Computed values

| compound | space group | theory | remark | density [g/cm³] | expt. |
|---|---|---|---|---|---|
| GaCo₅S₈ | F4̄3m | DFT (r2SCAN) | - | 4.77 | - |
| Ni₃SiS₄ | C2 | DFT (r2SCAN) | - | 4.14 | - |
| tetragonal WO3 | P4/ncc | DFT (r2SCAN) | - | 7.11 | WO3 (P21/c): density = 7.27 g/cm³ (X-ray density) |
| B2 TaRu | Pm-3m | DFT (r2SCAN) | elastically unstable | 14.8 | TaRu (L1_0, P4/mmm): density = 14.83 g/cm³ |
| TlCe₃ | Pm3̄m | DFT (r2SCAN) | - | 8.79 | - |
| SrCaMnSe3 | Cmcm | r2SCAN+rVV10 | elastically unstable | 4.45 | - |
| ScFeO₃ | P6₃/mmc | r2SCAN+U | - | 4.38 | - |
| AuRh₃La₂Sb₄ | P4̄m2 | DFT (r2SCAN) | - | 9.41 | - |
| KIO₃ | R3c | DFT (r2SCAN) | - | 4.00 | KIO3 (triclinic, P1): density = 3.89 g/cm³ |
| AgPd₂RhMg₄ | R3̄m | DFT (r2SCAN) | elastically unstable | 6.79 | - |
| Sb₃As | Pmm2 | r2SCAN+rVV10 | - | 6.46 | - |
| SnAu | Cmcm | DFT (r2SCAN) | - | 11.8 | SnAu (δ, NiAs type, P63/mmc): density = 11.74 g/cm³ |
| Hf3Rh4In | R-3m | DFT (r2SCAN) | elastically unstable | 12.9 | - |
| Ga₃Ni₂MnTi₃ | P6̄2m | DFT (r2SCAN) | - | 7.05 | - |
| Ta₆BaO₁₆ | Amm2 | DFT (r2SCAN) | - | 8.14 | - |
| scheelite NbLuO₄ | I4₁/a | DFT (r2SCAN) | elastically unstable | 7.73 | - |